Relaxed structures from a DFT study of the reaction Mo((CH3)3CN)2Cl2* → Mo(CH3C(CH2)(CH3)N)((CH3)3CN)Cl2* + H* on Mo(110) precovered with 11.4 Si per nm²

They can include metastable forms and reference structures, such as a clean host or a free molecule. Learned potentials proposed many of the starting structures, and made any amorphous part.

A slab (Mo100Si20), relaxed in rev-vdW-DF2 with the first 50 atoms held:
120
Lattice="13.6343 0 0 -4.5448 12.8545 0 0 0 27.5" pbc="T T F"
Mo 0 0 6
Mo 2.727 0 6
Mo 5.454 0 6
Mo 8.181 0 6
Mo 10.907 0 6
Mo -0.909 2.571 6
Mo 1.818 2.571 6
Mo 4.545 2.571 6
Mo 7.272 2.571 6
Mo 9.998 2.571 6
Mo -1.818 5.142 6
Mo 0.909 5.142 6
Mo 3.636 5.142 6
Mo 6.363 5.142 6
Mo 9.089 5.142 6
Mo -2.727 7.713 6
Mo 0 7.713 6
Mo 2.727 7.713 6
Mo 5.454 7.713 6
Mo 8.181 7.713 6
Mo -3.636 10.284 6
Mo -0.909 10.284 6
Mo 1.818 10.284 6
Mo 4.545 10.284 6
Mo 7.272 10.284 6
Mo 0.909 1.286 8.226
Mo 3.636 1.286 8.226
Mo 6.363 1.286 8.226
Mo 9.089 1.286 8.226
Mo 11.816 1.286 8.226
Mo 0 3.856 8.226
Mo 2.727 3.856 8.226
Mo 5.454 3.856 8.226
Mo 8.181 3.856 8.226
Mo 10.907 3.856 8.226
Mo -0.909 6.427 8.226
Mo 1.818 6.427 8.226
Mo 4.545 6.427 8.226
Mo 7.272 6.427 8.226
Mo 9.999 6.427 8.226
Mo -1.818 8.998 8.226
Mo 0.909 8.998 8.226
Mo 3.636 8.998 8.226
Mo 6.363 8.998 8.226
Mo 9.089 8.998 8.226
Mo -2.727 11.569 8.226
Mo 0 11.569 8.226
Mo 2.727 11.569 8.226
Mo 5.454 11.569 8.226
Mo 8.181 11.569 8.226
Mo 1.821 2.549 10.447
Mo 4.542 2.546 10.447
Mo -1.81 5.149 10.437
Mo 0.911 5.136 10.417
Mo 3.639 5.145 10.439
Mo 6.364 5.143 10.427
Mo 9.097 5.139 10.44
Mo -0.007 7.715 10.441
Mo 2.726 7.712 10.426
Mo 5.451 7.71 10.438
Mo 8.178 7.719 10.418
Mo 10.9 7.705 10.437
Mo 4.548 10.309 10.447
Mo 7.269 10.306 10.446
Mo 0 0 10.453
Mo 5.458 0.004 10.465
Mo 10.905 0.005 10.456
Mo 12.723 2.55 10.451
Mo 7.277 2.558 10.464
Mo 9.998 2.551 10.451
Mo -3.633 10.305 10.452
Mo -0.908 10.304 10.451
Mo 1.813 10.297 10.464
Mo -1.816 12.849 10.457
Mo 3.632 12.852 10.466
Mo 0.884 1.26 12.65
Mo 0.048 3.872 12.61
Mo 2.765 3.878 12.631
Mo 5.476 3.865 12.604
Mo 8.212 3.885 12.637
Mo 10.956 3.881 12.624
Mo 1.81 6.426 12.626
Mo 7.279 6.43 12.627
Mo -1.867 8.974 12.624
Mo 0.878 8.97 12.638
Mo 3.614 8.99 12.604
Mo 6.324 8.977 12.631
Mo 9.042 8.983 12.611
Mo 8.206 11.594 12.649
Mo 3.601 1.261 12.664
Mo 6.335 1.267 12.686
Mo 9.062 1.278 12.67
Mo 11.788 1.277 12.68
Mo -0.902 6.434 12.678
Mo 4.545 6.427 12.697
Mo 9.991 6.421 12.676
Mo -2.698 11.578 12.682
Mo 0.028 11.576 12.67
Mo 2.754 11.589 12.686
Mo 5.488 11.593 12.663
Si 1.932 2.426 14.641
Si 10.071 2.491 14.649
Si 7.155 10.43 14.639
Si -0.684 2.347 14.661
Si 4.672 2.395 14.657
Si 7.412 2.476 14.664
Si 6.843 4.967 14.683
Si 2.252 7.883 14.682
Si -0.982 10.363 14.65
Si 1.678 10.379 14.663
Si 4.413 10.464 14.657
Si 9.772 10.507 14.66
Si -0.996 4.798 14.813
Si 1.624 4.937 14.787
Si 7.454 7.921 14.794
Si 10.085 8.054 14.811
Si 4.365 4.807 14.852
Si 10.152 4.92 14.886
Si -1.066 7.936 14.886
Si 4.727 8.054 14.851
